Calculated properties

According to rSCAN, monoclinic Pb₄S₃Te (space group Cc, monoclinic) (P1 order with 42% unlike pairs) (remark: doubtful: it includes the strain energy of another functional's geometry) has a formation energy of -0.60 eV/atom.

At the HSE06@PBE level, a sheet of Sn₂SeS₃ (+1.5% biaxial strain in its plane) shows an ionization potential of 7.13 eV.

At the PBE level, tetragonal PbBi₂Te₄ (space group I4̄m2, tetragonal) (remark: without LO-TO splitting) shows a highest zone-center phonon of 101 cm-1.

At the LDA level, trigonal YAl₅N₆ (space group P3̄m1, trigonal) shows a calculated band gap of 0.17 eV.

At the PBE level, B2 WMo (remark: without LO-TO splitting) shows a highest zone-center phonon of 186 cm-1.

According to rigid-ion Morse (force field), Mg2SnGeO6 (space group R3) has a shear modulus (Hill average) of 78.97 GPa, a Young's modulus (Hill average) of 204.3 GPa, an elastic constant C11 of 328.5 GPa, an elastic constant C12 of 130.3 GPa, an elastic constant C13 of 85.12 GPa and an elastic constant C33 of 251.3 GPa.

At the PBEsol level, InY2AlN4 (space group P3m1) (remark: doubtful) shows a static dielectric constant of 13.5.

At the PET-OMat-S (machine-learned potential) level, trigonal Cd₆SSe₄Te (space group P3m1, trigonal) shows a bulk modulus of 43 GPa.

According to MACE-MPA-0 (machine-learned potential), hcp Mo has an energy relative to the bcc structure of 431.5 meV/atom.

According to SevenNet-0 (machine-learned potential), MnAl₂O₄ spinel (space group Fd3̄m, cubic) (-0.8% biaxial strain in the (001) plane) has a volume of 10.2 Å³/atom.

At the PBE level, hexagonal Cr₂PSb (space group P6̄m2, hexagonal) (remark: not the ground state) shows a density of 6.365 g/cm³, a mean distance to the nearest neighbour of 2.495 Å, a lattice constant a of 3.538 Å, a lattice constant c of 6.177 Å and a mean distance from the Sb site to its 6 nearest neighbours of 2.715 Å.

According to PBE+D3(BJ), hexagonal WS₂ (space group P6₃/mmc, hexagonal) (+3% uniaxial strain along [1-100]) has an energy relative to the unstrained cell of 10.90 meV/atom and a uniaxial stress, positive in tension of 6.640 GPa.

At the mBJ level, monoclinic Ta₂O₄S (space group C2/m, monoclinic) (at 3 GPa) shows a calculated smallest direct gap of 0.751 eV.

At the PBE level, monoclinic In₂As₃Al₃N₈ (space group Pm, monoclinic) shows a hole mass (harmonic mean over directions) of 1.070 m_e.

At the PBE level, monoclinic HfTaMoSi₆ (space group P2, monoclinic) (+3.6% biaxial strain in the (100) plane) shows a density of states within about 0.2 eV of the Fermi level of 0.327 states/eV per atom.

At the PBEsol level, tetragonal CSi₃ (space group P4̄m2, tetragonal) (remark: without LO-TO splitting) shows a highest zone-center phonon of 625 cm-1.